Simulation summary

Bi7AsSe4 (P3m1) (sheared by +4.5% between the [1-100] and [0001] axes) was studied in PBE+D3(BJ) (remark: doubtful), where its energy relative to the unstrained cell equals 2.668 meV/atom.
BaW6O18 (P6mm) (+3% (0001) biaxial strain, out-of-plane dimension fixed) was studied in GGA-PBEsol (remark: doubtful), where its energy relative to the unstrained cell equals 33.82 meV/atom.
CdHgBr2I2 (P-4m2) (-0.5% uniaxial strain along [110]) was studied in PBE+D3(BJ), where its energy relative to the unstrained cell equals 0.026 meV/atom and its uniaxial stress, positive in tension equals -0.033 GPa.
Within PET-OMat-S (machine-learned potential), ordered Hf0.25Zr0.75N (Cmmm) (-0.8% biaxial strain parallel to (010)) is found to have an energy relative to the unstrained cell of 2.751 meV/atom and a mean in-plane stress, positive in tension of -4.671 GPa.